Calculated properties

Within strained cells' levels (r²SCAN, without spin-orbit coupling), AlSiTe in R-3m, no. 166 is found to have a deformation potential E_def of the valence band of 3.9 eV. Hg2Cd2ZnTe5 in C2, no. 5 (temperature: 900, bands: hse06, carriers: holes, doping: 19) was studied in strained cells' levels (r²SCAN, without spin-orbit coupling), where its deformation potential E_def of the valence band equals 2.5 eV. Within strained cells' levels (r²SCAN, without spin-orbit coupling), Ba3Sn2 in P43212 is found to have a deformation potential E_def of the valence band of 2.1 eV. Ta2Pd3Se8 in Pbam, no. 55 was studied in strained cells' levels (r²SCAN, without spin-orbit coupling), where its deformation potential E_def of the valence band equals 1.6 eV. Ca2PbSnTe4 in R-3m, no. 166 (temperature: 900, bands: hse06, carriers: holes, doping: 19) was studied in strained cells' levels (r²SCAN, without spin-orbit coupling), where its deformation potential E_def of the valence band equals 2.2 eV. PbBrCl in Pnma, no. 62 was studied in strained cells' levels (r²SCAN, without spin-orbit coupling), where its deformation potential E_def of the valence band equals 1.2 eV. Ga4GeSb2Se in I-42m, no. 121 was studied in strained cells' levels (r²SCAN, without spin-orbit coupling), where its deformation potential E_def of the valence band equals 1.9 eV. Within strained cells' levels (r²SCAN, without spin-orbit coupling), Cu2InGaTe4 in I-4, no. 82 is found to have a deformation potential E_def of the valence band of 2.3 eV. Cu2MgSiSe4 in I-42m, no. 121 was studied in strained cells' levels (r²SCAN, without spin-orbit coupling), where its deformation potential E_def of the valence band equals 0.9 eV. HfGeTe4 in Cmc2_1, no. 36 was studied in strained cells' levels (r²SCAN, without spin-orbit coupling), where its deformation potential E_def of the valence band equals 2.0 eV. LiSrSb in Pnma was studied in strained cells' levels (r²SCAN, without spin-orbit coupling), where its deformation potential E_def of the valence band equals 1.8 eV. Sr3GeBr2 in Immm, no. 71 was studied in strained cells' levels (r²SCAN, without spin-orbit coupling), where its deformation potential E_def of the valence band equals 2.7 eV. Within strained cells' levels (r²SCAN, without spin-orbit coupling), CuMg2InSe4 in I-42m, no. 121 (temperature: 600, bands: hse06, carriers: holes, doping: 19) is found to have a deformation potential E_def of the valence band of 0.9 eV. Within strained cells' levels (r²SCAN, without spin-orbit coupling), chalcopyrite MgSiAs2 is found to have a deformation potential E_def of the valence band of 2.0 eV. Cu2BeSiTe4 in I-4, no. 82 (temperature: 600, bands: hse06, carriers: holes, doping: 19) was studied in strained cells' levels (r²SCAN, without spin-orbit coupling), where its deformation potential E_def of the valence band equals 1.8 eV. Within strained cells' levels (r²SCAN, without spin-orbit coupling), Ca3SnF2 in Cmcm is found to have a deformation potential E_def of the valence band of 2.6 eV. Within strained cells' levels (r²SCAN, without spin-orbit coupling), Ag2InGaO4 in P-3m1 is found to have a deformation potential E_def of the valence band of 3.6 eV.